DFT results

rutile TiO2 (P42/mnm), F on O's site | r2SCAN meta-GGA | nearest-neighbour F–Ti distance, charge state 0: 2.09 angstrom | off-centre displacement of the F atom at charge 0: 0.03 angstrom
tetragonal PbTiO3 (P4mm), F interstitial | HSE06 hybrid DFT (remark: the guest may have taken a host atom's site) | nearest-neighbour F–Ti distance, charge state +1: 1.87 angstrom